Computed values

β-PdCl2 (R-3) by rev-vdW-DF2 (remark: has imaginary modes) -> maximum phonon frequency without non-analytical term correction (NAC) 321 cm^-1, zero-point vibrational energy (ZPVE) 0.035 eV/atom, vibrational contribution to the molar entropy at 298 K, per mole of formula units 96.7 J/(mol K)
ZnI2 (I41/acd) by rev-vdW-DF2 -> maximum phonon frequency without non-analytical term correction (NAC) 186 cm^-1, zero-point vibrational energy (ZPVE) 0.018 eV/atom, vibrational contribution to the molar entropy at 298 K, per mole of formula units 150.0 J/(mol K)
TiBr3 (R-3) by rev-vdW-DF2 (remark: has imaginary modes; open d shells are described poorly without a U) -> maximum phonon frequency without non-analytical term correction (NAC) 291 cm^-1, zero-point vibrational energy (ZPVE) 0.023 eV/atom, vibrational contribution to the molar entropy at 298 K, per mole of formula units 168.7 J/(mol K)
gamma′-Cu3Al by rev-vdW-DF2 -> maximum phonon frequency without non-analytical term correction (NAC) 300 cm^-1, zero-point vibrational energy (ZPVE) 0.033 eV/atom, vibrational contribution to the molar entropy at 298 K, per mole of formula units 124.8 J/(mol K)
rutile-type RhO2 by rev-vdW-DF2 (remark: open d shells are described poorly without a U) -> maximum phonon frequency without non-analytical term correction (NAC) 718 cm^-1, zero-point vibrational energy (ZPVE) 0.078 eV/atom, vibrational contribution to the molar entropy at 298 K, per mole of formula units 45.8 J/(mol K)
Mo3P (I-42m) by rev-vdW-DF2 -> maximum phonon frequency without non-analytical term correction (NAC) 425 cm^-1, zero-point vibrational energy (ZPVE) 0.040 eV/atom, vibrational contribution to the molar entropy at 298 K, per mole of formula units 111.2 J/(mol K)
CuI (P63mc) by rev-vdW-DF2 -> maximum phonon frequency without non-analytical term correction (NAC) 166 cm^-1, zero-point vibrational energy (ZPVE) 0.016 eV/atom, vibrational contribution to the molar entropy at 298 K, per mole of formula units 100.0 J/(mol K)
Ta5P3 (Pnma) by rev-vdW-DF2 -> maximum phonon frequency without non-analytical term correction (NAC) 452 cm^-1, zero-point vibrational energy (ZPVE) 0.039 eV/atom, vibrational contribution to the molar entropy at 298 K, per mole of formula units 240.9 J/(mol K)
IrAl3 (P63/mmc) by rev-vdW-DF2 -> maximum phonon frequency without non-analytical term correction (NAC) 445 cm^-1, zero-point vibrational energy (ZPVE) 0.043 eV/atom, vibrational contribution to the molar entropy at 298 K, per mole of formula units 111.0 J/(mol K)
V4O7 (P-1) by rev-vdW-DF2 (remark: open d shells are described poorly without a U) -> maximum phonon frequency without non-analytical term correction (NAC) 621 cm^-1, zero-point vibrational energy (ZPVE) 0.066 eV/atom, vibrational contribution to the molar entropy at 298 K, per mole of formula units 184.9 J/(mol K)